Computed values

Compound, Case, Functional, Remark, Result
"AlN(10-10), with one OH on each top Al and one H on each top N, after replacing 1.1 OH per nm² by Cl", "reaction OH(surface) + HCl(g) → Cl(surface) + H2O(g), 0.93 nm² surface cell", RPBE//r²SCAN+rVV10, not checked against measurements; the starting surface has a lower form, mean reaction energy (from zero up to this coverage) -0.12 eV
"Br-adsorbed Cu(110) (θ = 16.7 Br/nm², initially adsorbate-free surface)", "reaction HBr(g) → Br(surface) + 1/2 H2(g), 0.72 nm² surface cell", rev-vdW-DF2//r²SCAN+rVV10, "r2SCAN+rVV10 missed its lab check; a rebuilt layer, which a real surface needn't reach", mean reaction energy (from zero up to this coverage) -0.81 eV
"initially bare Al(100), after adsorbing 25.1 F per nm²", "reaction 1/2 F2(g) → F(surface), 1.27 nm² cell", r²SCAN+rVV10, "this method missed its lab check; a rebuilt layer, which a real surface needn't reach", mean reaction energy (from zero up to this coverage) -5.01 eV; mean reaction energy (from 18.9 per nm² up to this coverage) -5.31 eV
"initially bare monoclinic ZrO2(-111), after replacing 3.0 O per nm² by 2 F each", "reaction O(surface) + F2(g) → 2 F(surface) + 1/2 O2(g), 1.33 nm² cell", RPBE//r²SCAN+rVV10, not checked against measurements, mean reaction energy (from zero up to this coverage) -4.69 eV
"TiN(111), with a full layer of O in the places of the next N, after adsorbing 12.9 Cl per nm²", "reaction 1/2 Cl2(g) → Cl(surface), 0.93 nm² surface cell", rev-vdW-DF2//r²SCAN+rVV10, "not checked against measurements; a rebuilt layer, which a real surface needn't reach", mean reaction energy (from zero up to this coverage) -1.18 eV; mean reaction energy (from 9.7 per nm² up to this coverage) -0.75 eV
restructured bare (001) surface of monoclinic HfO2 following uptake of 0.9 HBr per nm², "reaction HBr(g) → HBr(surface, split or whole), 1.05 nm² surface cell", HSE06//r²SCAN+rVV10, not checked against measurements, mean reaction energy (from zero up to this coverage) -2.51 eV
"O-adsorbed Rh(100) (θ = 13.9 O/nm², initially adsorbate-free surface)", "reaction H2O(g) → O(surface) + H2(g), 1.15 nm² surface cell", RPBE//r²SCAN+rVV10, "r2SCAN+rVV10 missed its lab check; a rebuilt layer, which a real surface needn't reach", mean reaction energy (from zero up to this coverage) 1.18 eV
structurally rearranged fluorine-bearing amorphous SiO2 with 0.7 oxygen atoms per square nanometer each replaced by 2 F, "reaction O(surface) + 2 HF(g) → 2 F(surface) + H2O(g), 1.45 nm² surface cell", RPBE//r²SCAN+rVV10, not checked against measurements; one patch of a glass that a learned potential made, mean reaction energy (from zero up to this coverage) -1.25 eV
"H-terminated Si(100)-(2×1), one H per dimer atom, after substituting Br for 1.7 H per nm²", "reaction H(surface) + 1/2 Br2(g) → Br(surface) + 1/2 H2(g), 1.18 nm² surface cell", RPBE//r²SCAN+rVV10, r2SCAN+rVV10 missed its lab check on metals, mean reaction energy (from zero up to this coverage) -1.17 eV
"bare buckled-dimer Ge(100), p(2×2) cell, following nitrogen adsorption to 3.1 × 10¹⁴ cm⁻²", "reaction 1/2 N2(g) → N(surface), 1.28 nm² surface cell", r²SCAN+rVV10, "this method missed its lab check on metals; a rebuilt layer, which a real surface needn't reach", mean reaction energy (from zero up to this coverage) 0.11 eV; mean reaction energy (from 1.6 per nm² up to this coverage) 0.02 eV
"fluorinated (110) face of rutile-phase SnO2 carrying 4.7 terminal and 4.7 bridging fluorine atoms per square nanometer, after exchange of 4.7 oxygen atoms per square nanometer for 2 F apiece", "reaction O(surface) + 2 HF(g) → 2 F(surface) + H2O(g), 1.29 nm² surface cell", rev-vdW-DF2//r²SCAN+rVV10, "not checked against measurements; a rebuilt layer, which a real surface needn't reach; sensitive to the slab's thickness", mean reaction energy (from zero up to this coverage) -0.21 eV; mean reaction energy (from 3.1 per nm² up to this coverage) -0.08 eV
initially bare a-InGaZnO4 with 3.4 HBr adsorbed per nm², "reaction HBr(g) → HBr(surface, split or whole), 1.16 nm² surface cell", HSE06//r²SCAN+rVV10, "not checked against measurements; a rebuilt layer, which a real surface needn't reach; one patch of a glass that a learned potential made", mean reaction energy (from zero up to this coverage) -2.24 eV; mean reaction energy (from 1.7 per nm² up to this coverage) -2.13 eV
clean RuAl(110) surface after uptake of 8.0 Br atoms/nm², "reaction HBr(g) → Br(surface) + 1/2 H2(g), 1.00 nm² surface cell", rev-vdW-DF2//r²SCAN+rVV10, r2SCAN+rVV10 missed its lab check; r2SCAN+rVV10's magnetism here may be an artefact, mean reaction energy (from zero up to this coverage) -1.53 eV
"(10-10) face of beta-Si3N4, initially unpassivated, after 4.5 N per square nanometer are each substituted with 3 Cl", "reaction N(surface) + 3 HCl(g) → 3 Cl(surface) + NH3(g), 1.32 nm² surface cell", rev-vdW-DF2//r²SCAN+rVV10, "not checked against measurements; a rebuilt layer, which a real surface needn't reach", mean reaction energy (from zero up to this coverage) -3.85 eV; mean reaction energy (from 3.0 per nm² up to this coverage) -3.96 eV
"initially bare NiO(100) after substitution of 0.7 O per nm², each by 2 Cl", "reaction O(surface) + 2 HCl(g) → 2 Cl(surface) + H2O(g), 1.38 nm² surface cell", HSE06//r²SCAN+rVV10, not checked against measurements, mean reaction energy (from zero up to this coverage) -0.90 eV
"(0001) surface of GaN, three quarters of its topmost gallium atoms capped by OH and the remainder by H2O, after exchanging 2.9 OH per square nanometer for fluorine", "reaction OH(surface) + 1/2 F2(g) → F(surface) + 1/2 O2(g) + 1/2 H2(g), 1.05 nm² surface cell", rev-vdW-DF2//r²SCAN+rVV10, not checked against measurements; the polar slab has an unscreened field; the starting surface has a lower form, mean reaction energy (from zero up to this coverage) -0.58 eV
"hydroxylated β-Ga2O3(010), with 5.8 terminal OH and 5.8 bridging OH per nm², after replacing 2.9 OH per nm² by Cl", "reaction OH(surface) + HCl(g) → Cl(surface) + H2O(g), 1.37 nm² cell", RPBE//r²SCAN+rVV10, not checked against measurements, mean reaction energy (from zero up to this coverage) -0.52 eV; mean reaction energy (from 0.7 per nm² up to this coverage) -0.51 eV
"initially bare Mo(110), after adsorbing 14.3 F per nm²", "reaction HF(g) → F(surface) + 1/2 H2(g), 0.84 nm² cell", rev-vdW-DF2//r²SCAN+rVV10, r2SCAN+rVV10 missed its lab check, mean reaction energy (from zero up to this coverage) -1.24 eV
initially bare a-Al2O3 with 14.4 HCl adsorbed per nm², "reaction HCl(g) → HCl(surface, split or whole), 1.11 nm² surface cell", rev-vdW-DF2//r²SCAN+rVV10, "not checked against measurements; a rebuilt layer, which a real surface needn't reach; one patch of a glass that a learned potential made", mean reaction energy (from zero up to this coverage) -0.77 eV; mean reaction energy (from 9.9 per nm² up to this coverage) -0.24 eV
"H/NiSi(010) (coverage 14.2 atoms nm⁻², clean starting surface, Pnma cell with b shortest)", "reaction H(g) → H(surface), 1.13 nm² surface cell", r²SCAN+rVV10, "not checked against measurements; a rebuilt layer, which a real surface needn't reach; the starting surface has a lower form", mean reaction energy (from zero up to this coverage) -2.70 eV
"Si0.5Ge0.5(100)-(2×1) with one Cl per dimer atom, after substituting F for 1.6 Cl per nm²", "reaction Cl(surface) + HF(g) → F(surface) + HCl(g), 1.23 nm² surface cell", (RPA+rSE)@PBEsol//r²SCAN+rVV10, r2SCAN+rVV10 missed its lab check on metals; one random arrangement of the alloy, mean reaction energy (from zero up to this coverage) -0.24 eV
"hydroxylated MgO(111), with 13.1 bridging OH per nm², after replacing 3.3 OH per nm² by Cl", "reaction OH(surface) + HCl(g) → Cl(surface) + H2O(g), 0.92 nm² cell", rev-vdW-DF2//r²SCAN+rVV10, not checked against measurements, mean reaction energy (from zero up to this coverage) -0.18 eV; mean reaction energy (from 1.1 per nm² up to this coverage) -0.10 eV
"hydroxylated anatase TiO2(001), with 4.7 terminal OH per nm², after replacing 0.8 OH per nm² by F", "reaction OH(surface) + 1/2 F2(g) → F(surface) + 1/2 O2(g) + 1/2 H2(g), 1.28 nm² surface cell", HSE06//r²SCAN+rVV10, not checked against measurements, mean reaction energy (from zero up to this coverage) -0.77 eV